Computed values

hybrid DFT (HSE06) run on hexagonal La2O3, Ti_La center, q = 0, S = 1/2, approximate Cs symmetry finished: spin population summed over all La atoms = 0.01 electrons, spin population summed over all O atoms = 0.08 electrons, spin population summed over all Ti atoms = 0.91 electrons